amorphous SiO2 with a surface OH density of 4.1 nm⁻², band of the O-H stretch of hydrogen-bonded OH bonded to Si (2 modes per cell) at the reacting site after the step O-H* + Si(nPr)(OMe)3 → O-Si(nPr)(OMe)2* + MeOH, 1.5 nm² cell by r2SCAN+rVV10 (remark: such values missed their lab check in r2SCAN+rVV10; one small patch, and a learned potential made the glass; the product may have lower forms; rough for a hydrogen-bonded group) -> band position with Morse anharmonic correction 3172 cm-1
amorphous InGaZnO4 (cooled at 270 K/ps), O atom (bonded to 1 In and 3 Zn; 3.24 Å from the defect) at an O vacancy (charge 0; the missing O was bonded to 2 Ga and 1 Zn; nearest metals Zn at 1.6 Å, Ga at 1.8 Å, Ga at 1.8 Å, Zn at 3.2 Å and In at 3.4 Å) by r2SCAN (remark: not checked against measurements; a learned potential made the glass; with the core hole its sign may differ) -> initial-state ΔBE(O 1s) vs. the O mean in the defect-free film 0.38 eV, change in the atom's initial-state O 1s binding energy on introducing the defect 0.06 eV
surface reaction NiI2_ads → NiI_ads + I_ads on single-crystal Ni(111) by harmonic transition-state theory on r2SCAN+rVV10//rev-vdW-DF2 (remark: the same calculation in rev-vdW-DF2 missed its lab check on barriers; the saddle has no imaginary mode on a rigid slab) -> log10(k_f/s⁻¹) at 200 °C 9.0, log10(k_f/s⁻¹) at 300 °C 9.6, log10(k_f/s⁻¹) at 400 °C 10.1, lg(k_rev/s⁻¹) at 300 °C, site-normalised, unit coverages 11.4
clean Ru(0001), reaction Ru(C6H6)(chd) → C12H13Ru* + H* (by C-H scission; Ru(C6H6)(chd) = (benzene)(1,3-cyclohexadiene)ruthenium), 1.01 nm² cell, gas at 10 Pa by transition-state theory on optB88-vdW//r2SCAN+rVV10 (remark: r2SCAN+rVV10 missed its lab check on sticking probabilities; assumes that the H is carried off; crowded by its periodic images; the adsorbed molecule has a nearly broken bond) -> base-10 logarithm of the per-site net rate in s⁻¹ at 150 °C, assuming no competing reactions 4.2, base-10 logarithm of the per-site net rate in s⁻¹ at 250 °C, assuming no competing reactions 4.2, base-10 logarithm of the per-site net rate in s⁻¹ at 350 °C, assuming no competing reactions 4.1, base-10 logarithm of the per-site net rate in s⁻¹ at 450 °C, assuming no competing reactions 4.1
clean (110) surface of RuAl, N atom (bonded to 2 C and Si, and to Ru of the surface) of intact adsorbed SiH3(NMe2), coverage 1.00 per nm² by r2SCAN ΔSCF on r2SCAN+rVV10 geometries (remark: not checked against measurements; at best metastable, as a reacted form is lower) -> core-level N 1s binding-energy shift (relative to N bonded to 2 C and Si in gaseous SiH3(NMe2), after adding the adsorbate-free surface's work function) -0.07 eV, initial-state part of the N 1s shift (relative to N bonded to 2 C and Si in gaseous SiH3(NMe2), after adding the adsorbate-free surface's work function) 2.42 eV, final-state (screening) part of the N 1s shift (relative to N bonded to 2 C and Si in gaseous SiH3(NMe2), after adding the adsorbate-free surface's work function) -2.49 eV
HfO2, lattice O atom given an initial recoil energy, monoclinic baddeleyite structure, axes a < b < c, β = 99°, bonded to 3 Hf, 192-atom cell at 0 K, kicked along [-1 -0.35 0.36], 68° from pointing at a bonded neighbour, on a line that passes 0.8 Å from the Hf atom 3.5 Å ahead, one trajectory after a recoil of 35.7 eV by PBEsol on r2SCAN geometries (remark: not checked against measurements) -> trajectory's peak potential energy above that of the defect-free crystal 23.50 eV
(0001) twin interface in MoP (WC type) by r2SCAN -> largest interstitial void radius, measured to the nearest nucleus 2.03 Å
Pt(111)/w-Al0.67Sc0.33N(0001)/Pt(111) capacitor in short circuit, 8 cation planes thick, ordered alloy with zigzag chains of the rarer cation, fcc Pt strained to fit the film, abrupt single-domain model, with Mg in place of all the outermost cations at its top interface, polarized away from the top interface by RPBE on r2SCAN+rVV10 geometries (remark: not checked against measurements) -> change in electron barrier height at the top interface relative to the stoichiometric interface 0.23 eV
Al monomer at a B step, the kind with triangular microfacets, on Al(111) by transition-state theory on r2SCAN+rVV10 (remark: this method missed its lab check on barriers; only a scale, as the barrier is under 3 kT) -> Γ_hop per path on the terrace at 250 °C 4e+11 s⁻¹, Γ_hop per path on the terrace at 400 °C 6.5e+11 s⁻¹
gas-phase dissociative ionization e⁻ + Sn(iPr)(NMe2) → Sn(NMe2) + iPr⁺ + 2 e⁻ by PBE0-D3(BJ)//ωB97X-D3(BJ) (remark: not checked against measurements) -> thermodynamic threshold (T = 0 K) 9.32 eV
Mo(110) with 8.0 F/nm² on the terrace, etch step *MoF3 + *F → MoF4(g) (the Mo is an adatom, and takes F from the terrace), 1.12 nm² cell by r2SCAN+rVV10 (remark: the open-shell product is less sure) -> ΔZPE for the step to the separated products -0.05 eV
gas-phase ion-pair dissociation e⁻ + CoOBr → CoBr⁺ + O⁻ + e⁻ by r2SCAN-D4//ωB97X-D3(BJ) (remark: not checked against measurements; an electronic state is unsure) -> thermodynamic threshold (T = 0 K) 11.72 eV
Si(110) surface with all other surface sites capped by H, reaction PH2C(CH3)3(g) → PHC(CH3)3* + H* (dissociative adsorption) at two bonded surface atoms (bare Si and bare Si), 1.25 nm² cell by HSE06-D3(BJ)//r2SCAN+rVV10 (remark: r2SCAN+rVV10 missed its lab check on barriers) -> barrier height referenced to the adsorbed state 0.86 eV, E_TS relative to separated reactants -0.90 eV, activation energy of the reverse reaction 1.36 eV